DFT results

According to r²SCAN+rVV10, Tl₃Nb₂Se₄ (R3m, no. 160) has a theoretical density of 8.52 g cm⁻³, an E_compound − E_competing phases of 22 meV/atom, a cohesive energy of 4.24 eV per atom and a density of states at the Fermi level of 0.26 per eV per atom.